First-principles data

Crystal  Symmetry  Method  MLIP-predicted c-axis CTE at 300 K [×10⁻⁶ K⁻¹]
ScTi4S8  #166  a learned potential, quasi-harmonic to first order, on a structure that the potential relaxed and DFT didn't  11.8